tetragonal Ni6 Pd1 Pt1 (P4/mmm), cobalt dopant on a palladium site (Co(Pd)), 1 of 4 replaced by r2SCAN+rVV10 → electronic DOS in a window of about ±0.4 eV centered on the Fermi energy 1.061 states/eV per atom, spin polarization near the Fermi level -71.24 %, total spin magnetic moment of the cell 23.57 Bohr magnetons, largest single-site spin moment (m_max) 2.009 Bohr magnetons
hexagonal Hf1 P4 V6 (P-6m2), neutral phosphorus monovacancy (v(P)) (6-fold site), calculated in a cell of 33 atoms by r2SCAN+SOC → electronic DOS in a window of about ±0.4 eV centered on the Fermi energy 0.779 states/eV per atom
monoclinic Co1 In1 S3 Ti1 (P2_1/m), neutral indium antisite on the cobalt site (In(Co)), calculated in a cell of 36 atoms by DFT (r2SCAN) (remark: doubtful: the average over energy may be far from the value at the Fermi level itself, and can even change the other way) → electronic DOS in a window of about ±0.4 eV centered on the Fermi energy 0.195 states/eV per atom, spin polarization near the Fermi level -42.60 %
Rb2TiF5 (P4/mmm), Sn substituting for Ti, 1 in 4 by WC → electronic DOS in a window of about ±0.4 eV centered on the Fermi energy 0.234 states/eV per atom, spin polarization near the Fermi level 96.95 %, total spin magnetic moment of the cell 1.997 Bohr magnetons, largest single-site spin moment (m_max) 0.656 Bohr magnetons
W2C (Pbcn) by HISS → electronic DOS in a window of about ±0.4 eV centered on the Fermi energy 0.362 states/eV per atom
NbWMo2Te8 (P-6m2), Sb substituting for Te (site 4 of 4), 1 in 32 by r2SCAN+rVV10 (remark: doubtful: the cells may differ in a second way, such as a distortion that only some of them made, so their differences needn't come from the stated change) → electronic DOS in a window of about ±0.4 eV centered on the Fermi energy 0.379 states/eV per atom
tetragonal Al5 Co1 Ni3 Pt1 (P4mm), mercury dopant on an aluminum site (Hg(Al)) (site 5 of 5), 1 of 20 replaced by rVV10 → electronic DOS in a window of about ±0.4 eV centered on the Fermi energy 0.477 states/eV per atom
triclinic ordered InP0.5Sb0.5 (P-1), arsenic dopant on a phosphorus site (As(P)) (6-fold site), 1 of 9 replaced by DFT (LDA) → electronic DOS in a window of about ±0.4 eV centered on the Fermi energy 0.333 states/eV per atom
monoclinic Pd1 S2 Se4 V2 (C2/m) by vdW-DF-cx → electronic DOS in a window of about ±0.4 eV centered on the Fermi energy 0.324 states/eV per atom
hexagonal Ni2 Sc1 Si1 (P6_3/mmc), neutral nickel monovacancy (V(Ni)), calculated in a cell of 32 atoms by DFT (LDA) → electronic DOS in a window of about ±0.4 eV centered on the Fermi energy 0.560 states/eV per atom
orthorhombic Al9 Nb2 Ti1 (Fmmm) by r2SCAN+rVV10 → electronic DOS in a window of about ±0.4 eV centered on the Fermi energy 0.270 states/eV per atom
tetragonal Mo4 Ta1 (I4/mmm), tungsten dopant on a molybdenum site (W(Mo)) (8-fold site), 1 of 20 replaced by BEEF-vdW → electronic DOS in a window of about ±0.4 eV centered on the Fermi energy 0.496 states/eV per atom
tetragonal ordered Ba0.5Sr0.5FeO3 (P4/mmm), neutral strontium monovacancy (V(Sr)), calculated in a cell of 40 atoms by MS-B86bl → electronic DOS in a window of about ±0.4 eV centered on the Fermi energy 0.254 states/eV per atom, spin polarization near the Fermi level -18.96 %, total spin magnetic moment of the cell 30.34 Bohr magnetons, largest single-site spin moment (m_max) 3.152 Bohr magnetons
rhombohedral Ag1 Mg4 Sr1 Zn2 (R-3m) by SOGGA → electronic DOS in a window of about ±0.4 eV centered on the Fermi energy 0.423 states/eV per atom
trigonal C6 Hf1 Nb3 Ta2 (P3m1), nitrogen dopant on a carbon site (N(C)) (site 5 of 6), 1 of 24 replaced by hybrid DFT (HSE06) → electronic DOS in a window of about ±0.4 eV centered on the Fermi energy 0.252 states/eV per atom
Hf2Zn2Ga (P4/mbm) by DFT (r2SCAN) → electronic DOS in a window of about ±0.4 eV centered on the Fermi energy 0.420 states/eV per atom
orthorhombic Mo3 Nb1 S4 Se4 (Pmm2) by MS-PBEl → electronic DOS in a window of about ±0.4 eV centered on the Fermi energy 0.323 states/eV per atom
hexagonal In1 Zr5 (P-62m), hafnium dopant on a zirconium site (Hf(Zr)) (next to 2 In and 10 Zr), 1 of 30 replaced by r2SCAN+SOC → electronic DOS in a window of about ±0.4 eV centered on the Fermi energy 0.905 states/eV per atom
rhombohedral Ba1 Cu2 In1 (R-3m), cadmium dopant on an indium site (Cd(In)), 1 of 8 replaced by hybrid DFT (HSE06) → electronic DOS in a window of about ±0.4 eV centered on the Fermi energy 0.453 states/eV per atom
NbWMoCo5 (Amm2), neutral Nb vacancy, 32-atom cell by DFT (PBEsol) → electronic DOS in a window of about ±0.4 eV centered on the Fermi energy 1.188 states/eV per atom, spin polarization near the Fermi level 0.68 %, total spin magnetic moment of the cell 0.309 Bohr magnetons
rhombohedral Al1 Ga2 La4 (R-3m), thallium dopant on a gallium site (Tl(Ga)), 1 of 8 replaced by TASK → electronic DOS in a window of about ±0.4 eV centered on the Fermi energy 0.760 states/eV per atom
orthorhombic Al12 Rh1 Ru1 (Amm2) by BEEF-vdW → electronic DOS in a window of about ±0.4 eV centered on the Fermi energy 0.320 states/eV per atom
cubic Co4 Ta1 Zr1 (F-43m), hafnium dopant on a zirconium site (Hf(Zr)), 1 of 4 replaced by DFT (PBEsol) → electronic DOS in a window of about ±0.4 eV centered on the Fermi energy 1.325 states/eV per atom, spin polarization near the Fermi level -15.39 %, total spin magnetic moment of the cell 5.978 Bohr magnetons, largest single-site spin moment (m_max) 0.423 Bohr magnetons
rhombohedral Al3 Co3 Si1 (R-3m), arsenic dopant on a silicon site (As(Si)), 1 of 4 replaced by HSEsol → electronic DOS in a window of about ±0.4 eV centered on the Fermi energy 0.251 states/eV per atom, spin polarization near the Fermi level 20.07 %, largest single-site spin moment (m_max) 0.781 Bohr magnetons
monoclinic Au3 Sb2 (P2_1/c) by hybrid DFT (HSE06) → electronic DOS in a window of about ±0.4 eV centered on the Fermi energy 0.321 states/eV per atom
trigonal In1 Pt1 Sr1 (P31m), tin dopant on an indium site (Sn(In)), 1 of 9 replaced by DFT (r2SCAN) → electronic DOS in a window of about ±0.4 eV centered on the Fermi energy 0.466 states/eV per atom
orthorhombic Cd2 La3 Pt4 Zn2 (Imm2) by DFT (r2SCAN) → electronic DOS in a window of about ±0.4 eV centered on the Fermi energy 0.505 states/eV per atom, ΔE_mix vs. Immm La3Pt4Zn4 and Immm La3Pt4Cd4 13.18 meV per atom
BaTiBi3 (P63/mmc) by DFT (PBEsol) → electronic DOS in a window of about ±0.4 eV centered on the Fermi energy 0.649 states/eV per atom
triclinic Ni4 P4 Ti5 (P-1), cobalt dopant on a nickel site (Co(Ni)), 1 of 8 replaced by DFT (r2SCAN) → electronic DOS in a window of about ±0.4 eV centered on the Fermi energy 0.667 states/eV per atom
YMo6Se8 (R-3), neutral Mo vacancy, 30-atom cell by r2SCAN+rVV10 (remark: doubtful: the average over energy may be far from the value at the Fermi level itself, and can even change the other way) → electronic DOS in a window of about ±0.4 eV centered on the Fermi energy 0.293 states/eV per atom
Pt8Bi (C2/m) by OFR2 → electronic DOS in a window of about ±0.4 eV centered on the Fermi energy 1.047 states/eV per atom
tetragonal Eu1 P2 Ru2 (I4/mmm), osmium dopant on a ruthenium site (Os(Ru)), 1 of 10 replaced by hybrid DFT (HSE06) → electronic DOS in a window of about ±0.4 eV centered on the Fermi energy 0.277 states/eV per atom, spin polarization near the Fermi level 18.38 %, total spin magnetic moment of the cell 34.87 Bohr magnetons, largest single-site spin moment (m_max) 6.899 Bohr magnetons